Computed values

With r2SCAN+rVV10, we obtain for H2O adsorbed on a full inhibitor layer of trimethoxy(propyl)silane (bound by Si(nPr)(OMe)3 + H* → SiC5H13O2* + CH4O; 2.5 per nm²) on amorphous HfO2 with 6.7 OH per nm² (1.19 nm² cell) (remark: one patch of a glass that a learned potential made) an adsorption-induced dipole moment per cell, positive if its positive end points away from the surface of 0.21 e Å, a zero-point energy (ZPE) contribution to the adsorption energy of 0.11 eV and an adsorption entropy from harmonic vibrational frequencies at 250 °C and 1 bar of -144 J/(mol K).
With r2SCAN+rVV10, we obtain for SiH3(NSi2H6) adsorbed on Cu (111), bare (0.88 nm² periodic slab model) an adsorption-induced dipole moment per cell, positive if its positive end points away from the surface of 0.36 e Å, a work function change ΔΦ on adsorption of -0.73 eV, a zero-point energy (ZPE) contribution to the adsorption energy of -0.10 eV and an adsorption entropy from harmonic vibrational frequencies at 250 °C and 1 bar of -210 J/(mol K).
With r2SCAN+rVV10, we obtain for HCOOH adsorbed on Ru (0001), bare (1.01 nm² periodic slab model) an adsorption-induced dipole moment per cell, positive if its positive end points away from the surface of 0.38 e Å, a work function change ΔΦ on adsorption of -0.68 eV, a zero-point energy (ZPE) contribution to the adsorption energy of 0.01 eV and an adsorption entropy from harmonic vibrational frequencies at 250 °C and 1 bar of -160 J/(mol K).
With r2SCAN+rVV10, we obtain for H2 adsorbed on a full inhibitor layer of acetic acid (bound by AcOH + OH* → C2H3O2* + H2O; 4.5 per nm²) on hydroxylated monoclinic ZrO2(-111), with 4.5 bridging OH per nm² (1.33 nm² cell) an adsorption-induced dipole moment per cell, positive if its positive end points away from the surface of 0.01 e Å, a zero-point energy (ZPE) contribution to the adsorption energy of 0.10 eV and an adsorption entropy from harmonic vibrational frequencies at 250 °C and 1 bar of -95 J/(mol K).
Calculations on bis(acetylacetonato)dioxomolybdenum adsorbed on bare Mo(110) (1.54 nm² cell) with r2SCAN+rVV10 (remark: the adsorbed molecule has a nearly broken bond) yield an adsorption-induced dipole moment per cell, positive if its positive end points away from the surface of 0.99 e Å, a work function change ΔΦ on adsorption of -1.20 eV, a zero-point energy (ZPE) contribution to the adsorption energy of -0.06 eV and an adsorption entropy from harmonic vibrational frequencies at 250 °C and 1 bar of -280 J/(mol K).
With r2SCAN+rVV10, we obtain for (tert-butyl)phosphine adsorbed on Si(100)-(2×1), with one H on each dimer atom (1.18 nm² cell) an adsorption-induced dipole moment per cell, positive if its positive end points away from the surface of 0.23 e Å, a zero-point energy (ZPE) contribution to the adsorption energy of 0.02 eV and an adsorption entropy from harmonic vibrational frequencies at 250 °C and 1 bar of -155 J/(mol K).
With r2SCAN+rVV10, we obtain for butanethiol adsorbed on α-cristobalite SiO2(101) with 4.9 single silanols per nm² (1.63 nm² cell) an adsorption-induced dipole moment per cell, positive if its positive end points away from the surface of 0.17 e Å, a zero-point energy (ZPE) contribution to the adsorption energy of 0.05 eV and an adsorption entropy from harmonic vibrational frequencies at 250 °C and 1 bar of -179 J/(mol K).
Calculations on tetrakis(ethylmethylamido)hafnium adsorbed on a-WO₃ surface (4.1 OH nm⁻²) representing the native oxide of tungsten (1.46 nm² periodic slab model) with r2SCAN+rVV10 (remark: one patch of a glass that a learned potential made) yield an adsorption-induced dipole moment per cell, positive if its positive end points away from the surface of 0.68 e Å, a zero-point energy (ZPE) contribution to the adsorption energy of 0.13 eV and an adsorption entropy from harmonic vibrational frequencies at 250 °C and 1 bar of -270 J/(mol K).
With r2SCAN+rVV10, we obtain for H2O adsorbed on a full inhibitor layer of hexanethiol (bound by HexSH → C6H13S* + ½ H2; 6.1 per nm²) on W (110), bare (1.48 nm² periodic slab model) (remark: includes a rearrangement of the surface; the reference surface relaxed to a lower form) an adsorption-induced dipole moment per cell, positive if its positive end points away from the surface of -0.13 e Å, a work function change ΔΦ on adsorption of 0.15 eV, a zero-point energy (ZPE) contribution to the adsorption energy of 0.09 eV and an adsorption entropy from harmonic vibrational frequencies at 250 °C and 1 bar of -146 J/(mol K).
Calculations on H2 adsorbed on amorphous Al2O3 with 7.2 OH per nm², carrying the product of MoCl5 → MoCl4* + Cl* (with one of the surface's O pulled off it and onto the Mo in the product's settled form, so that the unit has no bond to the surface) (1.11 nm² periodic slab model) with r2SCAN+rVV10 (remark: one patch of a glass that a learned potential made; the precursor's own reaction is doubtful; the slab has a lower form) yield an adsorption-induced dipole moment per cell, positive if its positive end points away from the surface of 0.01 e Å, a zero-point energy (ZPE) contribution to the adsorption energy of 0.04 eV and an adsorption entropy from harmonic vibrational frequencies at 250 °C and 1 bar of -56 J/(mol K).
Calculations on tricarbonyl(1,3-cyclohexadiene)ruthenium adsorbed on amorphous MoO₃ with 4.1 OH/nm² (model of the native oxide on Mo) (1.46 nm² periodic slab model) with r2SCAN+rVV10 (remark: an electron probably moves on adsorption; one patch of a glass that a learned potential made) yield an adsorption-induced dipole moment per cell, positive if its positive end points away from the surface of 0.22 e Å, a zero-point energy (ZPE) contribution to the adsorption energy of 0.02 eV and an adsorption entropy from harmonic vibrational frequencies at 250 °C and 1 bar of -196 J/(mol K).
With r2SCAN+rVV10, we obtain for hexanethiol adsorbed on amorphous Si3N4 with 4.3 NH2 and 4.3 NH per nm² (1.16 nm² cell) (remark: one patch of a glass that a learned potential made; the slab has a lower form) an adsorption-induced dipole moment per cell, positive if its positive end points away from the surface of -0.05 e Å, a zero-point energy (ZPE) contribution to the adsorption energy of 0.03 eV and an adsorption entropy from harmonic vibrational frequencies at 250 °C and 1 bar of -187 J/(mol K).
Calculations on bis(ethylcyclopentadienyl)ruthenium adsorbed on TiN(111) surface with a full O monolayer at bulk-continuation N sites, one in three O present as O-H (0.93 nm² periodic slab model) with r2SCAN+rVV10 (remark: crowded by its periodic images) yield an adsorption-induced dipole moment per cell, positive if its positive end points away from the surface of 0.05 e Å, a work function change ΔΦ on adsorption of -0.11 eV, a zero-point energy (ZPE) contribution to the adsorption energy of 0.03 eV and an adsorption entropy from harmonic vibrational frequencies at 250 °C and 1 bar of -187 J/(mol K).
Calculations on MoCl5 adsorbed on clean C54-TiSi₂(001) (1.57 nm² periodic slab model) with r2SCAN+rVV10 (remark: the slab has a lower form) yield an adsorption-induced dipole moment per cell, positive if its positive end points away from the surface of -1.19 e Å, a work function change ΔΦ on adsorption of 1.34 eV, a zero-point energy (ZPE) contribution to the adsorption energy of 0.04 eV and an adsorption entropy from harmonic vibrational frequencies at 250 °C and 1 bar of -213 J/(mol K).
Calculations on AsH3 adsorbed on bare Si0.5Ge0.5(100), with buckled dimers (p(2×2)) (1.22 nm² cell) with r2SCAN+rVV10 (remark: one random arrangement of the alloy) yield an adsorption-induced dipole moment per cell, positive if its positive end points away from the surface of 0.46 e Å, a zero-point energy (ZPE) contribution to the adsorption energy of 0.07 eV and an adsorption entropy from harmonic vibrational frequencies at 250 °C and 1 bar of -141 J/(mol K).
With r2SCAN+rVV10, we obtain for tricarbonyl(cycloheptatriene)molybdenum adsorbed on AlN(0001), with NH2 on three in four of the top Al atoms and NH3 on the rest (1.00 nm² cell) (remark: the polar slab has an unscreened field) an adsorption-induced dipole moment per cell, positive if its positive end points away from the surface of 0.17 e Å, a zero-point energy (ZPE) contribution to the adsorption energy of 0.01 eV and an adsorption entropy from harmonic vibrational frequencies at 250 °C and 1 bar of -188 J/(mol K).